1. Ti3SiC2 [P63/mmc], migration of the vanadium interstitial: RPBE on r2SCAN geometries magnetic moment of V at the transition state 0.76 Bohr magnetons
2. Ti2AlN [P63/mmc], migration of the vanadium interstitial: PBEsol on r2SCAN geometries m_V, lowest-energy state 0 Bohr magnetons
3. TiAl3 [I4/mmm], vanadium diffusion by exchange with a vacancy, begun from V on an Al site and an Al vacancy, lowest pair configuration with V relocated to an Ti site: RPBE on r2SCAN geometries m_V, lowest-energy state 0 Bohr magnetons
4. Ti2N [P42/mnm], migration of the vanadium interstitial: DFT-r2SCAN magnetic moment of V at the transition state 0 Bohr magnetons, saddle-point relaxation volume 10.7 Å³, closest V-Ti contact in the saddle-point configuration 2.04 Å, closest V-N contact in the saddle-point configuration 2.20 Å